Relaxed structures from a DFT study of atomic Cl adsorbed on Al-terminated Al3Ta(110) precovered with 9.3 C per nm²

They can include metastable forms and reference structures, such as a clean host or a free molecule. Learned potentials proposed many of the starting structures, and made any amorphous part.

A slab (Al66C13ClTa18), relaxed in rev-vdW-DF2 with the first 48 atoms held:
98
Lattice="10.8783 0 0 -2.7196 12.8247 0 0 0 25" pbc="T T F"
Al 1.36 2.138 6
Al 4.079 2.138 6
Al 6.799 2.138 6
Al 9.518 2.138 6
Al -1.36 6.412 6
Al 1.36 6.412 6
Al 4.079 6.412 6
Al 6.799 6.412 6
Al -1.36 10.687 6
Al 1.36 10.687 6
Al 4.079 10.687 6
Al 6.799 10.687 6
Al 0 0 7.36
Ta 2.72 0 7.36
Al 5.439 0 7.36
Ta 8.159 0 7.36
Ta 0 4.275 7.36
Al 2.72 4.275 7.36
Ta 5.439 4.275 7.36
Al 8.159 4.275 7.36
Al 0 8.55 7.36
Ta 2.72 8.55 7.36
Al 5.439 8.55 7.36
Ta 8.159 8.55 7.36
Al 1.36 2.138 8.72
Al 4.079 2.138 8.72
Al 6.799 2.138 8.72
Al 9.518 2.138 8.72
Al -1.36 6.412 8.72
Al 1.36 6.412 8.72
Al 4.079 6.412 8.72
Al 6.799 6.412 8.72
Al -1.36 10.687 8.72
Al 1.36 10.687 8.72
Al 4.079 10.687 8.72
Al 6.799 10.687 8.72
Ta 0 0 10.079
Al 2.72 0 10.079
Ta 5.439 0 10.079
Al 8.159 0 10.079
Al 0 4.275 10.079
Ta 2.72 4.275 10.079
Al 5.439 4.275 10.079
Ta 8.159 4.275 10.079
Ta 0 8.55 10.079
Al 2.72 8.55 10.079
Ta 5.439 8.55 10.079
Al 8.159 8.55 10.079
Al 1.231 2.154 11.246
Al 9.475 2.062 11.302
Al 4.051 2.193 11.267
Al 6.713 2.159 11.272
Al 4.024 10.675 11.33
Al 1.473 6.347 11.425
Al 6.87 6.408 11.364
Al -1.365 10.664 11.436
Al -1.278 6.349 11.511
Al 4.197 6.422 11.55
Al 6.776 10.707 11.473
Al 1.368 10.795 11.644
Ta 2.572 0.444 12.719
Al 8.125 3.726 12.832
Ta -0.092 3.988 12.808
Ta 8.238 8.421 12.78
Ta 2.72 8.45 12.83
Ta 7.906 0.307 12.915
Ta 5.448 4.12 12.883
Al 0.017 0.039 12.977
Al 0.024 8.681 13.023
C 5.136 10.958 12.994
Al 2.578 3.605 13.082
Al 5.248 0.748 13.238
Al 5.572 9.017 13.156
C 1.158 2.1 13.368
C 6.703 2.224 13.384
C -1.062 6.945 13.631
C 4.383 7.532 13.823
C 1.734 10.136 13.761
Al 6.195 6.654 13.861
Al 0.879 6.348 13.996
Al 3.466 11.145 14.077
C 6.999 4.938 14.235
C 9.421 0.326 14.309
C 7.227 9.549 14.302
Al -1.858 10.329 14.322
C -1.157 12.088 14.332
C 3.971 4.154 14.358
C 9.494 3.658 14.544
Al 8.851 5.535 14.551
Al 3.358 6.041 14.642
Al 0.758 11.622 14.649
C 3.889 0.768 14.732
Al 6.286 11.236 14.678
Al 10.427 1.974 14.855
Al 7.279 3.159 15.186
Al 1.934 1.024 15.297
Al 4.712 2.528 15.304
Cl 4.516 10.957 16.177

A slab (Al66C13ClTa18), relaxed in rev-vdW-DF2 with the first 48 atoms held:
98
Lattice="10.8783 0 0 -2.7196 12.8247 0 0 0 25" pbc="T T F"
Al 1.36 2.138 6
Al 4.079 2.138 6
Al 6.799 2.138 6
Al 9.518 2.138 6
Al -1.36 6.412 6
Al 1.36 6.412 6
Al 4.079 6.412 6
Al 6.799 6.412 6
Al -1.36 10.687 6
Al 1.36 10.687 6
Al 4.079 10.687 6
Al 6.799 10.687 6
Al 0 0 7.36
Ta 2.72 0 7.36
Al 5.439 0 7.36
Ta 8.159 0 7.36
Ta 0 4.275 7.36
Al 2.72 4.275 7.36
Ta 5.439 4.275 7.36
Al 8.159 4.275 7.36
Al 0 8.55 7.36
Ta 2.72 8.55 7.36
Al 5.439 8.55 7.36
Ta 8.159 8.55 7.36
Al 1.36 2.138 8.72
Al 4.079 2.138 8.72
Al 6.799 2.138 8.72
Al 9.518 2.138 8.72
Al -1.36 6.412 8.72
Al 1.36 6.412 8.72
Al 4.079 6.412 8.72
Al 6.799 6.412 8.72
Al -1.36 10.687 8.72
Al 1.36 10.687 8.72
Al 4.079 10.687 8.72
Al 6.799 10.687 8.72
Ta 0 0 10.079
Al 2.72 0 10.079
Ta 5.439 0 10.079
Al 8.159 0 10.079
Al 0 4.275 10.079
Ta 2.72 4.275 10.079
Al 5.439 4.275 10.079
Ta 8.159 4.275 10.079
Ta 0 8.55 10.079
Al 2.72 8.55 10.079
Ta 5.439 8.55 10.079
Al 8.159 8.55 10.079
Al 1.22 2.11 11.207
Al 9.433 2.075 11.305
Al 4.037 2.185 11.255
Al 6.693 2.189 11.283
Al 6.898 6.406 11.343
Al 4.217 6.392 11.385
Al 4.168 10.733 11.393
Al -1.23 6.335 11.495
Al 6.849 10.644 11.546
Al -1.307 10.68 11.511
Al 1.453 6.317 11.589
Al 1.432 10.799 11.652
Ta 2.518 0.417 12.693
Ta -0.059 3.956 12.66
Ta 5.363 4.185 12.831
Ta 8.362 8.378 12.771
Ta 7.836 0.295 12.901
Al 8.094 3.734 12.913
Al 10.79 0.174 13.005
Al 2.574 3.568 12.983
Al 0.348 8.591 13.073
Ta 3.176 8.596 13.061
Al 5.192 0.847 13.265
C 1.146 2.101 13.334
C 5.043 10.929 13.339
C 6.663 2.27 13.382
C 1.845 7.089 13.557
C 1.72 10.17 13.728
Al 6.224 6.68 13.811
Al 5.955 9.223 13.775
C -1.185 7.292 13.869
Al 0.382 6.03 14.181
Al 3.309 11.331 14.219
C -1.355 12.045 14.249
C 9.293 0.708 14.287
C 3.853 4.231 14.336
C 7.016 4.904 14.289
Al 3.494 6.173 14.334
C 4.618 7.81 14.28
Al 8.382 10.462 14.403
C -0.69 4.299 14.64
Al 8.753 5.68 14.604
Al 0.538 11.521 14.585
C 3.758 0.672 14.669
Al -0.423 2.297 14.866
Al 6.112 11.718 15.082
Al 1.788 0.972 15.246
Al 6.683 3.173 15.219
Al 4.206 2.521 15.374
Cl 4.103 11.549 16.394

A slab (Al66C13ClTa18), relaxed in rev-vdW-DF2 with the first 48 atoms held:
98
Lattice="10.8783 0 0 -2.7196 12.8247 0 0 0 25" pbc="T T F"
Al 1.36 2.138 6
Al 4.079 2.138 6
Al 6.799 2.138 6
Al 9.518 2.138 6
Al -1.36 6.412 6
Al 1.36 6.412 6
Al 4.079 6.412 6
Al 6.799 6.412 6
Al -1.36 10.687 6
Al 1.36 10.687 6
Al 4.079 10.687 6
Al 6.799 10.687 6
Al 0 0 7.36
Ta 2.72 0 7.36
Al 5.439 0 7.36
Ta 8.159 0 7.36
Ta 0 4.275 7.36
Al 2.72 4.275 7.36
Ta 5.439 4.275 7.36
Al 8.159 4.275 7.36
Al 0 8.55 7.36
Ta 2.72 8.55 7.36
Al 5.439 8.55 7.36
Ta 8.159 8.55 7.36
Al 1.36 2.138 8.72
Al 4.079 2.138 8.72
Al 6.799 2.138 8.72
Al 9.518 2.138 8.72
Al -1.36 6.412 8.72
Al 1.36 6.412 8.72
Al 4.079 6.412 8.72
Al 6.799 6.412 8.72
Al -1.36 10.687 8.72
Al 1.36 10.687 8.72
Al 4.079 10.687 8.72
Al 6.799 10.687 8.72
Ta 0 0 10.079
Al 2.72 0 10.079
Ta 5.439 0 10.079
Al 8.159 0 10.079
Al 0 4.275 10.079
Ta 2.72 4.275 10.079
Al 5.439 4.275 10.079
Ta 8.159 4.275 10.079
Ta 0 8.55 10.079
Al 2.72 8.55 10.079
Ta 5.439 8.55 10.079
Al 8.159 8.55 10.079
Al 1.206 2.172 11.244
Al 4.076 2.21 11.236
Al 6.723 2.141 11.288
Al 9.465 2.078 11.309
Al 4.074 10.677 11.346
Al 1.46 6.371 11.399
Al 6.856 6.383 11.357
Al -1.297 6.331 11.47
Al 6.801 10.672 11.481
Al 4.198 6.415 11.591
Al -1.358 10.688 11.578
Al 1.43 10.708 11.598
Ta 2.611 0.487 12.75
Al 8.08 3.73 12.818
Ta -0.145 4.054 12.798
Ta 2.729 8.441 12.843
Ta 8.217 8.351 12.795
Al 0.002 0.074 12.869
Ta 7.972 0.296 12.948
Al 2.542 3.872 12.875
Ta 5.386 4.059 12.883
Al 0.013 8.512 13.01
C 5.223 10.936 13.006
Al 5.305 0.567 13.071
Al 5.569 8.959 13.117
C 1.219 2.122 13.328
C 6.662 2.145 13.432
C -1.118 11.709 13.416
C -0.976 6.706 13.567
C 1.829 10.182 13.683
C 4.385 7.44 13.826
Al 6.22 6.587 13.867
Al 0.992 6.284 14.037
Al 3.555 11.115 14.115
C 9.546 0.299 14.341
C 6.96 4.843 14.267
C 7.339 9.512 14.26
C 3.856 3.873 14.418
Al -1.656 10.175 14.513
C 3.856 0.69 14.565
C 9.481 3.58 14.574
Al 8.829 5.467 14.592
Al 6.409 11.204 14.666
Al 0.625 11.499 14.669
Al -0.292 1.964 14.836
Al 3.453 5.907 14.762
Al 2.415 2.195 15.058
Al 5.097 2.282 15.125
Al 7.505 3.09 15.203
Cl 4.622 10.902 16.179

A slab (Al66C13ClTa18), relaxed in rev-vdW-DF2 with the first 48 atoms held:
98
Lattice="10.8783 0 0 -2.7196 12.8247 0 0 0 25" pbc="T T F"
Al 1.36 2.138 6
Al 4.079 2.138 6
Al 6.799 2.138 6
Al 9.518 2.138 6
Al -1.36 6.412 6
Al 1.36 6.412 6
Al 4.079 6.412 6
Al 6.799 6.412 6
Al -1.36 10.687 6
Al 1.36 10.687 6
Al 4.079 10.687 6
Al 6.799 10.687 6
Al 0 0 7.36
Ta 2.72 0 7.36
Al 5.439 0 7.36
Ta 8.159 0 7.36
Ta 0 4.275 7.36
Al 2.72 4.275 7.36
Ta 5.439 4.275 7.36
Al 8.159 4.275 7.36
Al 0 8.55 7.36
Ta 2.72 8.55 7.36
Al 5.439 8.55 7.36
Ta 8.159 8.55 7.36
Al 1.36 2.138 8.72
Al 4.079 2.138 8.72
Al 6.799 2.138 8.72
Al 9.518 2.138 8.72
Al -1.36 6.412 8.72
Al 1.36 6.412 8.72
Al 4.079 6.412 8.72
Al 6.799 6.412 8.72
Al -1.36 10.687 8.72
Al 1.36 10.687 8.72
Al 4.079 10.687 8.72
Al 6.799 10.687 8.72
Ta 0 0 10.079
Al 2.72 0 10.079
Ta 5.439 0 10.079
Al 8.159 0 10.079
Al 0 4.275 10.079
Ta 2.72 4.275 10.079
Al 5.439 4.275 10.079
Ta 8.159 4.275 10.079
Ta 0 8.55 10.079
Al 2.72 8.55 10.079
Ta 5.439 8.55 10.079
Al 8.159 8.55 10.079
Al 9.473 2.127 11.235
Al 1.377 2.086 11.288
Al 6.666 2.184 11.278
Al 4.021 2.109 11.361
Al -1.305 6.325 11.446
Al 4.166 6.386 11.398
Al -1.25 10.645 11.393
Al 6.829 6.434 11.532
Al 1.385 10.694 11.451
Al 6.949 10.733 11.505
Al 4.184 10.882 11.525
Al 1.379 6.321 11.558
Ta 2.582 0.065 12.697
Ta -0.005 3.904 12.704
Ta 5.379 4.13 12.767
Ta 8.406 8.425 12.785
Al -0.048 0.424 12.899
Ta 2.914 8.64 12.884
Ta 7.948 0.559 12.963
Al 8.11 3.817 12.96
Al 5.704 8.842 13.023
Al 2.676 3.925 13.102
Al 0.156 8.66 13.122
C 1.295 2.14 13.422
C 6.796 2.246 13.403
C 1.607 7.199 13.411
C 4.395 11.53 13.516
C 1.462 10.124 13.603
C 7.187 10.087 13.586
Al 2.505 11.768 13.737
Al 4.876 1.685 13.879
C -1.289 7.378 14.037
Al -1.907 10.912 13.981
Al 5.489 6.32 14.18
C 4.375 7.967 14.173
C 3.896 5.011 14.325
C 6.947 4.982 14.295
Al 0.273 6.07 14.273
C 9.466 0.513 14.37
C 3.796 0.158 14.541
C 9.971 4.263 14.51
Al 6.13 11.424 14.507
Al 8.614 5.789 14.662
Al 2.972 6.661 14.727
Al -0.342 2.194 14.966
Al 0.354 11.111 15.026
Al 2.357 1.637 15.163
Al 6.611 3.269 15.265
Al 4.059 3.546 15.61
Cl 1.434 6.306 16.395

A slab (Al66C13ClTa18), relaxed in rev-vdW-DF2 with the first 48 atoms held:
98
Lattice="10.8783 0 0 -2.7196 12.8247 0 0 0 25" pbc="T T F"
Al 1.36 2.138 6
Al 4.079 2.138 6
Al 6.799 2.138 6
Al 9.518 2.138 6
Al -1.36 6.412 6
Al 1.36 6.412 6
Al 4.079 6.412 6
Al 6.799 6.412 6
Al -1.36 10.687 6
Al 1.36 10.687 6
Al 4.079 10.687 6
Al 6.799 10.687 6
Al 0 0 7.36
Ta 2.72 0 7.36
Al 5.439 0 7.36
Ta 8.159 0 7.36
Ta 0 4.275 7.36
Al 2.72 4.275 7.36
Ta 5.439 4.275 7.36
Al 8.159 4.275 7.36
Al 0 8.55 7.36
Ta 2.72 8.55 7.36
Al 5.439 8.55 7.36
Ta 8.159 8.55 7.36
Al 1.36 2.138 8.72
Al 4.079 2.138 8.72
Al 6.799 2.138 8.72
Al 9.518 2.138 8.72
Al -1.36 6.412 8.72
Al 1.36 6.412 8.72
Al 4.079 6.412 8.72
Al 6.799 6.412 8.72
Al -1.36 10.687 8.72
Al 1.36 10.687 8.72
Al 4.079 10.687 8.72
Al 6.799 10.687 8.72
Ta 0 0 10.079
Al 2.72 0 10.079
Ta 5.439 0 10.079
Al 8.159 0 10.079
Al 0 4.275 10.079
Ta 2.72 4.275 10.079
Al 5.439 4.275 10.079
Ta 8.159 4.275 10.079
Ta 0 8.55 10.079
Al 2.72 8.55 10.079
Ta 5.439 8.55 10.079
Al 8.159 8.55 10.079
Al 1.351 10.679 11.232
Al 1.338 2.09 11.349
Al -1.363 10.673 11.312
Al 6.843 10.726 11.296
Al 4.152 10.752 11.281
Al -1.364 6.462 11.391
Al 6.715 2.098 11.52
Al 9.459 2.114 11.485
Al 6.774 6.429 11.488
Al 1.376 6.483 11.543
Al 4.001 2.103 11.574
Al 4.202 6.514 11.875
Ta 2.853 8.883 12.681
Ta 8.088 0.017 12.762
Al 8.287 4.557 12.834
Ta 8.252 8.693 12.844
Al 2.724 12.352 12.827
Ta 0.019 12.507 12.759
Ta 0.127 4.115 12.945
Ta 5.432 4.112 12.886
Al 5.446 8.976 12.855
Al -2.645 12.672 12.878
Al 2.761 4.547 13.007
C 8.129 6.633 13.054
Al 0.091 8.934 13.051
C -1.244 10.629 13.384
C 4.097 10.795 13.38
C 6.476 1.063 13.585
C 1.161 5.879 13.63
C 3.84 3.002 13.75
Al 2.025 2.036 13.927
C 4.118 7.647 13.875
C 6.945 4.179 14.262
Al -0.845 6.569 14.29
C 0.299 2.772 14.411
C 6.786 9.292 14.402
C 6.984 12.365 14.425
Al 4.715 1.349 14.482
C 1.362 12.238 14.498
C 1.457 9.131 14.555
Al 7.436 2.362 14.723
Al 2.22 7.261 14.673
Al 5.636 10.913 14.715
Al 2.661 10.688 14.842
Al 9.765 1.504 14.878
Al 8.245 10.739 14.892
Al 5.823 7.566 14.991
Al 7.672 5.84 15.068
Al 0.024 10.71 15.056
Cl 4.217 10.831 16.564
